First-principles data

## YAlSc4In2N8 (C2/m, No. 12)
LDA results
mixing enthalpy with respect to P2/m YSc2InN4 and P2/m AlSc2InN4: 29.42 meV atom⁻¹